DFT results

HSE predicts that TlAlPAs (No. 25) (in the InAlPAs lattice) has a calculated minimum direct energy gap of 0.887 eV.
optB88-vdW gives TaSi2 (Pnma) (on the lattice of MoSi2) a DOS within ~0.4 eV of E_F of 0.475 states/eV per atom.